First-principles data

r2SCAN+rVV10 run on Fm-3m Pd(100) on P4/nmm BaZrN2(001) finished: shortest interatomic distance across the interface = 2.10 Å, interface dipole potential = 3.57 eV
r2SCAN+rVV10 run on tetragonal Ba3SiO5(110) deposited on trigonal SiO2(10-10) finished: shortest interatomic distance across the interface = 1.61 Å
r2SCAN+rVV10 run on cubic SrMg(100) deposited on cubic CsF(100) finished: shortest interatomic distance across the interface = 2.04 Å, interface dipole potential = 3.29 eV
r2SCAN+rVV10 run on zinc-blende AlSb(110) deposited on cuprite Cu2O(110) finished: shortest interatomic distance across the interface = 1.80 Å, interface dipole potential = 0.767 eV
r2SCAN+rVV10 run on P63/mmc Nb2AlC(0001) on F-43m AlAs(110) finished: shortest interatomic distance across the interface = 2.56 Å, interface dipole potential = 0.569 eV
r2SCAN+rVV10 run on I4/mcm Ir3Si(110) on C2/c Bi2Se3O10(100) finished: shortest interatomic distance across the interface = 2.02 Å, interface dipole potential = -1.65 eV
r2SCAN+rVV10 run on cubic Sc2O3(100) deposited on SiO2(001) [I-42d], fit 2 finished: shortest interatomic distance across the interface = 1.61 Å
r2SCAN+rVV10 run on Fd-3m LiGa(111) on Pcca BiGaO3(001) finished: shortest interatomic distance across the interface = 1.79 Å, interface dipole potential = -1.29 eV
r2SCAN+rVV10 run on Cmc21 MoP2(021) on C2/c Y2MoO6(100) finished: shortest interatomic distance across the interface = 1.61 Å, interface dipole potential = 0.720 eV
r2SCAN+rVV10 run on hexagonal ScB2(10-11) deposited on monoclinic ZnWO4(010) finished: shortest interatomic distance across the interface = 1.43 Å, interface dipole potential = -0.168 eV
r2SCAN+rVV10 run on tetragonal Cu2CdSiTe4(001) deposited on cubic Si(100) finished: shortest interatomic distance across the interface = 2.29 Å, interface dipole potential = 0.0504 eV
r2SCAN+rVV10 run on hexagonal C(0001) deposited on rock-salt TbN(100) finished: shortest interatomic distance across the interface = 3.31 Å, interface dipole potential = 0.801 eV